DFT results

polar orthorhombic (Pca21) Hf0.5Zr0.5O2 with Al on 12.5% of the cation sites and F on 6.25% of the anion sites, stress-free, one quasi-random Hf14Zr14Al4O60F4 cell, uniform polarization reversal with oxygen crossing the cation planes, through Pbcm
functional: r²SCAN+rVV10
remark: this method missed its lab check; a more distorted form of the stress-free polar phase is lower; real films switch at far lower fields
intrinsic coercive field from the maximum slope of the switching path, forward: 20.0 MV/cm
theoretical intrinsic coercivity from the steepest slope of the polarization-reversal path, backward: 15.8 MV/cm

polar orthorhombic (Pca21) ZrO2 with Ce on 6.25% of the cation sites, (001) film at -1% biaxial strain, one quasi-random Zr30Ce2O64 cell, uniform polarization reversal through the tetragonal structure
functional: r²SCAN+rVV10
remark: this method missed its lab check; real films switch at far lower fields
intrinsic coercive field from the maximum slope of the switching path, forward: 9.1 MV/cm
theoretical intrinsic coercivity from the steepest slope of the polarization-reversal path, backward: 8.6 MV/cm

polar orthorhombic HfO2 (space group 29) with cation-site Sr at 6.25% and compensating O vacancies on 3.12% of the O sublattice, stress-free, single Hf30Sr2O62 special quasirandom structure, collective polarization reversal through the nonpolar tetragonal intermediate
functional: r²SCAN+rVV10
remark: this method missed its lab check; the tetragonal structure is distorted; real films switch at far lower fields
intrinsic coercive field from the maximum slope of the switching path, forward: 12.3 MV/cm
theoretical intrinsic coercivity from the steepest slope of the polarization-reversal path, backward: 9.6 MV/cm

polar orthorhombic (Pca21) HfO2 with La on 6.25% of the cation sites, Y on 6.25% of the cation sites and compensating vacancies on 3.12% of the O sites, stress-free, one quasi-random Hf28La2Y2O62 cell, uniform polarization reversal through the tetragonal structure
functional: DFT-r2SCAN
remark: the same calculation in r2SCAN+rVV10 missed its lab check; includes an atom's hop to another site; the tetragonal structure is distorted; real films switch at far lower fields
intrinsic coercive field from the maximum slope of the switching path, forward: 9.7 MV/cm
theoretical intrinsic coercivity from the steepest slope of the polarization-reversal path, backward: 13.6 MV/cm

Zr-doped o-HfO2 (Pca2₁) at 75% of the cation sites, with the dopants layered in successive adjacent cation planes perpendicular to a, stress-free Zr24Hf8O64 supercell, uniform ferroelectric switching through the tetragonal phase
functional: DFT-PBEsol
remark: the same calculation in r2SCAN+rVV10 missed its lab check; real films switch at far lower fields
intrinsic coercive field from the maximum slope of the switching path, forward: 12.4 MV/cm
theoretical intrinsic coercivity from the steepest slope of the polarization-reversal path, backward: 12.4 MV/cm

In-doped wurtzite AlN with In on 25% of cation sites, fully relaxed, one Al36In12N48 SQS, uniform switching through the layered hexagonal (P6_3/mmc) structure
functional: DFT-PBEsol
remark: the same calculation in r2SCAN+rVV10 missed its lab check; real films switch at far lower fields
intrinsic coercive field from the maximum slope of the switching path, forward: 33.5 MV/cm
theoretical intrinsic coercivity from the steepest slope of the polarization-reversal path, backward: 33.2 MV/cm

Sc/F co-substituted polar orthorhombic HfO2, Sc at 3.12% of the cation sublattice and F at 1.56% of the anion sublattice, fully relaxed at zero stress, one Hf31ScO63F special quasirandom structure, uniform switching path that exchanges the polar and spacer layers
functional: DFT (LDA)
remark: the same calculation in r2SCAN+rVV10 missed its lab check; another path to the same state is lower; real films switch at far lower fields
intrinsic coercive field from the maximum slope of the switching path, forward: 23.0 MV/cm
theoretical intrinsic coercivity from the steepest slope of the polarization-reversal path, backward: 20.7 MV/cm

polar orthorhombic (Pca21) HfO2 with Sc on 6.25% of the cation sites and compensating vacancies on 1.56% of the O sites, (001) film at -3% biaxial strain, one quasi-random Hf30Sc2O63 cell, uniform polarization reversal with the polar and spacer layers swapping roles
functional: r²SCAN+rVV10
remark: this method missed its lab check; real films switch at far lower fields
intrinsic coercive field from the maximum slope of the switching path, forward: 16.3 MV/cm
theoretical intrinsic coercivity from the steepest slope of the polarization-reversal path, backward: 15.6 MV/cm

HfO2:Zr (Pca2₁, Zr on 75% of cation sites), zero stress, one Zr24Hf8O64 SQS supercell, coherent switching, oxygen moving across the cation planes, Pbcm pathway
functional: DFT (LDA)
remark: the same calculation in r2SCAN+rVV10 missed its lab check; real films switch at far lower fields
intrinsic coercive field from the maximum slope of the switching path, forward: 15.2 MV/cm
theoretical intrinsic coercivity from the steepest slope of the polarization-reversal path, backward: 15.2 MV/cm

Hf0.5Zr0.5O2:Ce (Pca2₁, Ce on 3.12% of cation sites), stress-free, single Zr16Hf15CeO64 special quasirandom structure, collective polarization reversal through the nonpolar tetragonal intermediate
functional: DFT (LDA)
remark: the same calculation in r2SCAN+rVV10 missed its lab check; real films switch at far lower fields
intrinsic coercive field from the maximum slope of the switching path, forward: 12.9 MV/cm
theoretical intrinsic coercivity from the steepest slope of the polarization-reversal path, backward: 13.1 MV/cm

Hf0.5Zr0.5O2:Sn (Pca2₁, Sn on 18.8% of cation sites), stress-free, single Hf13Zr13Sn6O64 special quasirandom structure, collective polarization reversal through the nonpolar tetragonal intermediate
functional: DFT (LDA)
remark: the same calculation in r2SCAN+rVV10 missed its lab check; real films switch at far lower fields
intrinsic coercive field from the maximum slope of the switching path, forward: 14.6 MV/cm
theoretical intrinsic coercivity from the steepest slope of the polarization-reversal path, backward: 12.8 MV/cm

Al/Ta co-substituted Pca2₁ Hf0.5Zr0.5O2 (Al on 6.25% of cation sites, Ta on 6.25% of cation sites), stress-free, single Hf14Zr14Al2Ta2O64 special quasirandom structure, collective polarization reversal through the nonpolar tetragonal intermediate
functional: DFT-r2SCAN
remark: the same calculation in r2SCAN+rVV10 missed its lab check; the tetragonal structure is distorted; real films switch at far lower fields
intrinsic coercive field from the maximum slope of the switching path, forward: 9.2 MV/cm
theoretical intrinsic coercivity from the steepest slope of the polarization-reversal path, backward: 10.2 MV/cm

Sc/Nb co-substituted Pca2₁ ZrO2 (Sc on 12.5% of cation sites, Nb on 12.5% of cation sites), zero stress, one Zr24Sc4Nb4O64 SQS supercell, coherent switching, oxygen moving across the cation planes, Pbcm pathway
functional: DFT-r2SCAN
remark: the same calculation in r2SCAN+rVV10 missed its lab check; real films switch at far lower fields
intrinsic coercive field from the maximum slope of the switching path, forward: 14.9 MV/cm
theoretical intrinsic coercivity from the steepest slope of the polarization-reversal path, backward: 14.3 MV/cm

polar orthorhombic Hf0.5Zr0.5O2 (space group 29) with cation-site Y at 6.25% and compensating O vacancies on 1.56% of the O sublattice, fully relaxed at zero stress, one Hf15Zr15Y2O63 special quasirandom structure, uniform switching path that exchanges the polar and spacer layers
functional: r²SCAN+rVV10
remark: this method missed its lab check; real films switch at far lower fields
intrinsic coercive field from the maximum slope of the switching path, forward: 10.5 MV/cm
theoretical intrinsic coercivity from the steepest slope of the polarization-reversal path, backward: 8.9 MV/cm

La-doped wurtzite Al0.67Sc0.33N with La on 16.7% of cation sites, (0001)-oriented film at 0% epitaxial strain, biaxial, one Al24Sc16La8N48 special quasirandom structure, uniform switching through the hexagonal layered (h-BN-type) phase
functional: DFT-PBEsol
remark: the same calculation in r2SCAN+rVV10 missed its lab check; real films switch at far lower fields
intrinsic coercive field from the maximum slope of the switching path, forward: 21.9 MV/cm
theoretical intrinsic coercivity from the steepest slope of the polarization-reversal path, backward: 21.8 MV/cm

polar orthorhombic (Pca21) Hf0.5Zr0.5O2 with In on 12.5% of the cation sites and Ta on 12.5% of the cation sites, stress-free, one quasi-random Hf12Zr12In4Ta4O64 cell, uniform polarization reversal with oxygen crossing the cation planes, through Pbcm
functional: DFT-PBEsol
remark: the same calculation in r2SCAN+rVV10 missed its lab check; real films switch at far lower fields
intrinsic coercive field from the maximum slope of the switching path, forward: 17.6 MV/cm
theoretical intrinsic coercivity from the steepest slope of the polarization-reversal path, backward: 15.8 MV/cm

Sc-doped wurtzite AlN with Sc on 25% of cation sites, fully relaxed, one Al36Sc12N48 SQS, uniform switching through the layered hexagonal (P6_3/mmc) structure
functional: r²SCAN+rVV10
remark: this method missed its lab check; real films switch at far lower fields
intrinsic coercive field from the maximum slope of the switching path, forward: 17.4 MV/cm
theoretical intrinsic coercivity from the steepest slope of the polarization-reversal path, backward: 16.7 MV/cm

polar orthorhombic (Pca21) HfO2 with In on 3.12% of the cation sites and Ta on 3.12% of the cation sites, stress-free, one quasi-random Hf30InTaO64 cell, uniform polarization reversal with oxygen crossing the cation planes, through Pbcm
functional: DFT-PBEsol
remark: the same calculation in r2SCAN+rVV10 missed its lab check; real films switch at far lower fields
intrinsic coercive field from the maximum slope of the switching path, forward: 19.5 MV/cm
theoretical intrinsic coercivity from the steepest slope of the polarization-reversal path, backward: 20.7 MV/cm

polar orthorhombic Hf0.5Zr0.5O2 (space group 29) with cation-site Ga at 6.25% and compensating O vacancies on 1.56% of the O sublattice, (111) film with εxx = εyy = -1% in the film plane, one Hf15Zr15Ga2O63 SQS supercell, homogeneous reversal, former spacer layers carrying the polarization afterwards and former polar layers acting as spacers
functional: DFT-r2SCAN
remark: the same calculation in r2SCAN+rVV10 missed its lab check; real films switch at far lower fields
intrinsic coercive field from the maximum slope of the switching path, forward: 6.8 MV/cm
theoretical intrinsic coercivity from the steepest slope of the polarization-reversal path, backward: 5.8 MV/cm

Gd/Ta co-substituted Pca2₁ HfO2 (Gd on 3.12% of cation sites, Ta on 3.12% of cation sites), zero stress, one Hf30GdTaO64 SQS supercell, coherent switching, oxygen moving across the cation planes, Pbcm pathway
functional: r²SCAN+rVV10
remark: this method missed its lab check; real films switch at far lower fields
intrinsic coercive field from the maximum slope of the switching path, forward: 18.0 MV/cm
theoretical intrinsic coercivity from the steepest slope of the polarization-reversal path, backward: 18.7 MV/cm

polar orthorhombic (Pca21) HfO2 with Y on 3.12% of the cation sites, Sc on 3.12% of the cation sites and compensating vacancies on 1.56% of the O sites, stress-free, one quasi-random Hf30YScO63 cell, uniform polarization reversal through the tetragonal structure
functional: r²SCAN+rVV10
remark: this method missed its lab check; real films switch at far lower fields
intrinsic coercive field from the maximum slope of the switching path, forward: 15.8 MV/cm
theoretical intrinsic coercivity from the steepest slope of the polarization-reversal path, backward: 14.8 MV/cm

Ca-doped polar orthorhombic (Pca2_1) HfO2 with Ca on 3.12% of cation sites, compensating vacancies on 1.56% and uncompensated vacancies on 1.56% of the O sites, zero stress, one Hf31CaO62 SQS supercell, coherent switching, oxygen moving across the cation planes, Pbcm pathway
functional: DFT-PBEsol
remark: the same calculation in r2SCAN+rVV10 missed its lab check; real films switch at far lower fields
intrinsic coercive field from the maximum slope of the switching path, forward: 18.6 MV/cm
theoretical intrinsic coercivity from the steepest slope of the polarization-reversal path, backward: 19.1 MV/cm

Lu/Ta co-substituted Pca2₁ Hf0.5Zr0.5O2 (Lu on 12.5% of cation sites, Ta on 12.5% of cation sites), stress-free, single Hf12Zr12Lu4Ta4O64 special quasirandom structure, collective polarization reversal through the nonpolar tetragonal intermediate
functional: DFT-r2SCAN
remark: the same calculation in r2SCAN+rVV10 missed its lab check; real films switch at far lower fields
intrinsic coercive field from the maximum slope of the switching path, forward: 11.6 MV/cm
theoretical intrinsic coercivity from the steepest slope of the polarization-reversal path, backward: 12.4 MV/cm

B-doped wurtzite GaN with B on 25% of cation sites, fully relaxed, one Ga36B12N48 SQS, uniform switching through the layered hexagonal (P6_3/mmc) structure
functional: DFT (LDA)
remark: the same calculation in r2SCAN+rVV10 missed its lab check; real films switch at far lower fields
intrinsic coercive field from the maximum slope of the switching path, forward: 32.9 MV/cm
theoretical intrinsic coercivity from the steepest slope of the polarization-reversal path, backward: 35.6 MV/cm